With LAK on r2SCAN geometries, we obtain for an O atom (bonded to 3 Ga; 2.83 Å from the defect) at an O vacancy with one H 4.0 Å away (charge -1; as H on metal; the missing O was bonded to 1 Ga and 2 Zn; the metals nearest to the vacant site are Zn at 1.4 Å, Zn at 1.7 Å, Ga at 2.1 Å, Ga at 3.1 Å and Zn at 3.2 Å) in amorphous Ga-Zn mixed oxide with a molar Ga-to-Zn ratio of 1:2 (remark: such values missed their lab check; a learned potential made the glass; metals trap two of the electrons, and in HSE06 such forms are almost never as stable as charge +1) a quadrupole coupling C_Q of ¹⁷O of 5.22 MHz.

With LAK on r2SCAN geometries, we obtain for an O atom (bonded to 2 In and 1 Ga; 2.62 Å from the defect) at interstitial H (charge -1; as a hydroxyl; nearest metals In at 2.5 Å, In at 2.5 Å, Zn at 2.5 Å, In at 2.8 Å and In at 3.0 Å) in amorphous In-Ga-Zn oxide (In:Ga:Zn = 4:1:1) (remark: such values missed their lab check; a learned potential made the glass; metals trap two of the electrons, and in HSE06 such forms are almost never as stable as charge +1; includes a lasting rearrangement of the glass) a quadrupole coupling C_Q of ¹⁷O of 4.26 MHz.

Calculations on an O atom (bonded to 3 Zn; 3.32 Å from the defect) at interstitial H (charge +1; as a hydroxyl; nearest metals Zn at 2.3 Å, Ga at 2.6 Å, Ga at 2.7 Å, In at 2.9 Å and Zn at 2.9 Å) in amorphous indium gallium zinc oxide with an atomic ratio of In:Ga:Zn = 1:1:4 with LAK on r2SCAN geometries (remark: such values missed their lab check; a learned potential made the glass) yield a quadrupole coupling C_Q of ¹⁷O of 3.17 MHz.

With HSE06 on r2SCAN geometries, we obtain for an O atom (bonded to 1 In and 2 Ga; 2.46 Å from the defect) at an O vacancy (charge 0; the missing O was bonded to 2 Ga and 1 Zn; nearest metals Zn at 1.6 Å, Ga at 1.7 Å, Ga at 2.3 Å, Ga at 2.8 Å and Zn at 3.7 Å) in amorphous indium gallium zinc oxide with an atomic ratio of In:Ga:Zn = 1:2:1 (remark: such values missed their lab check; a learned potential made the glass) a quadrupole coupling C_Q of ¹⁷O of 5.31 MHz.

Calculations on an O atom (bonded to 2 Ga and 1 Zn; 3.72 Å from the defect) at an O vacancy (charge +2; the missing O was bonded to 3 Ga; nearest metals Ga at 1.8 Å, Ga at 2.4 Å, Ga at 2.6 Å, Ga at 2.9 Å and Ga at 3.3 Å) in amorphous Ga-Zn mixed oxide with a molar Ga-to-Zn ratio of 5:1 with r²SCAN (remark: such values missed their lab check; a learned potential made the glass; includes a lasting rearrangement of the glass) yield a quadrupole coupling C_Q of ¹⁷O of 5.24 MHz and a field-gradient asymmetry η of 0.61.

With r²SCAN, we obtain for an O atom (bonded to 2 In and 2 Ga; 2.78 Å from the defect) at an O vacancy holding one H (charge +1; as H on metal; the missing O was bonded to 1 In and 2 Ga; nearest metals Ga at 1.9 Å, Ga at 2.2 Å, In at 2.8 Å, In at 3.4 Å and In at 3.5 Å) in amorphous indium gallium zinc oxide with an atomic ratio of In:Ga:Zn = 3:1:1 (remark: such values missed their lab check; a learned potential made the glass) a quadrupole coupling C_Q of ¹⁷O of 2.74 MHz and a field-gradient asymmetry η of 0.44.

Calculations on an O atom (bonded to 4 In; to 3 In without the defect; 3.72 Å from the defect) at an O vacancy (charge +2; the missing O was bonded to 4 In; nearest metals In at 2.4 Å, In at 2.4 Å, In at 2.7 Å, In at 2.9 Å and Zn at 3.6 Å) in amorphous In-Zn oxide (In:Zn = 2:1) with LAK on r2SCAN geometries (remark: such values missed their lab check; a learned potential made the glass) yield a quadrupole coupling C_Q of ¹⁷O of 1.96 MHz.

With r2SCAN with semicore states, we obtain for an O atom (bonded to 2 Ga and 2 Zn at 1.86 to 2.10 Å) in amorphous indium gallium zinc oxide with an atomic ratio of In:Ga:Zn = 1:3:6 (defect-free, melt-quenched sample 8) (remark: such values missed their lab check; a learned potential made the glass) a quadrupole coupling C_Q of ¹⁷O of 2.52 MHz.

Calculations on an O atom (bonded to 1 In and 2 Ga at 1.81 to 2.09 Å) in amorphous In-Ga mixed oxide with a molar In-to-Ga ratio of 1:5 (defect-free, melt-quenched sample 4) with LAK on r2SCAN geometries (remark: such values missed their lab check; a learned potential made the glass) yield a quadrupole coupling C_Q of ¹⁷O of 6.01 MHz.

Calculations on an O atom (bonded to 1 Ga and 3 Zn; 2.82 Å from the defect) at interstitial H (charge -1; as H on metal; nearest metals Zn at 1.6 Å, Zn at 2.0 Å, Zn at 3.2 Å, Ga at 3.2 Å and Zn at 3.5 Å) in amorphous Ga-Zn mixed oxide with a molar Ga-to-Zn ratio of 1:1 with HSE06 on r2SCAN geometries (remark: such values missed their lab check; a learned potential made the glass; usually not the lowest form at this charge) yield a quadrupole coupling C_Q of ¹⁷O of -4.11 MHz.

Calculations on an O atom (bonded to 3 In and 1 Zn; 3.20 Å from the defect) at interstitial H (charge -1; as a hydroxyl; nearest metals In at 2.4 Å, Zn at 2.5 Å, Zn at 2.5 Å, In at 2.6 Å and Zn at 3.4 Å) in amorphous In-Zn oxide (In:Zn = 1:2) with HSE06 on r2SCAN geometries (remark: such values missed their lab check; a learned potential made the glass; it may ionize in a larger cell; metals trap two of the electrons, and in HSE06 such forms are almost never as stable as charge +1) yield a quadrupole coupling C_Q of ¹⁷O of 3.38 MHz.

With HSE06 on r2SCAN geometries, we obtain for an O atom (bonded to 1 Ga and 3 Zn; 3.39 Å from the defect) at interstitial H (charge +1; as a hydroxyl; nearest metals Zn at 2.4 Å, Zn at 2.6 Å, Zn at 3.1 Å, Ga at 3.1 Å and Zn at 3.1 Å) in amorphous Ga-Zn mixed oxide with a molar Ga-to-Zn ratio of 1:5 (remark: such values missed their lab check; a learned potential made the glass; the sign means little, as η is near 1) a quadrupole coupling C_Q of ¹⁷O of 3.26 MHz.

With LAK on r2SCAN geometries, we obtain for an O atom (bonded to 2 Ga and 1 Zn at 1.86 to 1.93 Å) in amorphous indium gallium zinc oxide with an atomic ratio of In:Ga:Zn = 2:1:3 (defect-free, melt-quenched sample 4) (remark: such values missed their lab check; a learned potential made the glass) a quadrupole coupling C_Q of ¹⁷O of 5.37 MHz.

With LAK on r2SCAN geometries, we obtain for an O atom (bonded to 3 In and 1 Zn at 2.17 to 2.44 Å) in amorphous indium gallium zinc oxide with an atomic ratio of In:Ga:Zn = 10:1:1 (defect-free, melt-quenched sample 6) (remark: such values missed their lab check; a learned potential made the glass; the sign means little, as η is near 1) a quadrupole coupling C_Q of ¹⁷O of -1.56 MHz.

With LAK on r2SCAN geometries, we obtain for an O atom (bonded to 1 In and 2 Ga at 1.84 to 2.11 Å) (the lower in coupling of 2 such) in amorphous In-Ga mixed oxide with a molar In-to-Ga ratio of 1:2 (defect-free, melt-quenched sample 7) (remark: such values missed their lab check; a learned potential made the glass) a quadrupole coupling C_Q of ¹⁷O of 3.79 MHz.

With HSE06 on r2SCAN geometries, we obtain for an O atom (neighbours Ga at 1.78 Å (which has 4 O), Ga at 1.82 Å (4 O); 2.41 Å from the defect) at interstitial H (charge -1; as H on metal; nearest metals Ga at 1.6 Å, Ga at 1.8 Å, Ga at 2.8 Å, Ga at 2.9 Å and Ga at 3.0 Å) in amorphous Ga2O3 (remark: such values missed their lab check; a learned potential made the glass; usually not the lowest form at this charge) a quadrupole coupling C_Q of ¹⁷O of -6.11 MHz and a field-gradient asymmetry η of 0.61.

Calculations on an O atom (neighbours Zn at 1.90 Å (which has 4 O), In at 2.05 Å (5 O), In at 2.21 Å (4 O), In at 2.38 Å (6 O); 2.36 Å from the defect) at an O vacancy (charge 0; the missing O was bonded to 3 In; nearest metals In at 1.8 Å, In at 1.9 Å, In at 2.4 Å, Zn at 3.0 Å and In at 3.8 Å) in amorphous In-Zn oxide (In:Zn = 5:1) with HSE06 on r2SCAN geometries (remark: such values missed their lab check; a learned potential made the glass) yield a quadrupole coupling C_Q of ¹⁷O of 1.50 MHz and a field-gradient asymmetry η of 0.79.

With r2SCAN with semicore states, we obtain for an O atom (bonded to 4 In at 2.08 to 2.28 Å) (the lower in coupling of 2 such) in amorphous In2O3 (defect-free, quenched sample 7) (remark: such values missed their lab check; a learned potential made the glass; the sign means little, as η is near 1) a quadrupole coupling C_Q of ¹⁷O of -2.16 MHz.

Calculations on an O atom (bonded to 3 In and 1 Zn; 2.82 Å from the defect) at an O vacancy holding one H (charge +1; as H on metal; the missing O was bonded to 3 In and 1 Ga; nearest metals Ga at 1.9 Å, In at 2.2 Å, In at 2.3 Å, In at 2.7 Å and Zn at 3.0 Å) in amorphous In-Ga-Zn oxide (In:Ga:Zn = 3:1:2) with LAK on r2SCAN geometries (remark: such values missed their lab check; a learned potential made the glass) yield a quadrupole coupling C_Q of ¹⁷O of -2.26 MHz.

With HSE06 on r2SCAN geometries, we obtain for an O atom (bonded to 2 In and 1 Zn; 3.63 Å from the defect) at an O vacancy holding one H (charge +1; as H on metal; the missing O was bonded to 3 In; nearest metals In at 1.9 Å, In at 2.3 Å, In at 2.6 Å, Zn at 3.3 Å and Zn at 3.3 Å) in amorphous In-Zn mixed oxide with a molar In-to-Zn ratio of 1:1 (remark: such values missed their lab check; a learned potential made the glass; includes a lasting rearrangement of the glass) a quadrupole coupling C_Q of ¹⁷O of 3.73 MHz.

Calculations on an O atom (bonded to 1 In and 2 Ga at 1.82 to 2.18 Å) in amorphous indium gallium zinc oxide with an atomic ratio of In:Ga:Zn = 1:4:1 (defect-free, melt-quenched sample 8) with LAK on r2SCAN geometries (remark: such values missed their lab check; a learned potential made the glass) yield a quadrupole coupling C_Q of ¹⁷O of 4.88 MHz.

Calculations on an O atom (bonded to 3 In and 1 Zn; 3.79 Å from the defect) at interstitial H (charge +1; as a hydroxyl; nearest metals Zn at 2.4 Å, Zn at 2.4 Å, In at 2.5 Å, In at 2.6 Å and Ga at 2.7 Å) in amorphous indium gallium zinc oxide with an atomic ratio of In:Ga:Zn = 2:1:2 with r²SCAN (remark: such values missed their lab check; a learned potential made the glass) yield a quadrupole coupling C_Q of ¹⁷O of 2.41 MHz and a field-gradient asymmetry η of 0.47.

Calculations on an O atom (bonded to 3 In; 2.78 Å from the defect) at an O vacancy (charge 0; the missing O was bonded to 3 In; nearest metals In at 1.6 Å, In at 1.9 Å, In at 2.3 Å, In at 3.3 Å and In at 3.5 Å) in amorphous In-Ga mixed oxide with a molar In-to-Ga ratio of 2:1 with r²SCAN (remark: such values missed their lab check; a learned potential made the glass) yield a quadrupole coupling C_Q of ¹⁷O of 5.94 MHz and a field-gradient asymmetry η of 0.37.

With HSE06 on r2SCAN geometries, we obtain for an O atom (bonded to 1 In and 2 Ga; 3.52 Å from the defect) at an O vacancy with one H 4.3 Å away (charge +1; as H on metal; the missing O was bonded to 2 In and 1 Ga; the metals nearest to the vacant site are Ga at 1.9 Å, In at 2.4 Å, In at 2.9 Å, Zn at 3.3 Å and Zn at 4.0 Å) in amorphous InGaZnO4 with a low mass density of 4.75 g cm⁻³ (remark: such values missed their lab check; a learned potential made the glass) a quadrupole coupling C_Q of ¹⁷O of 5.31 MHz.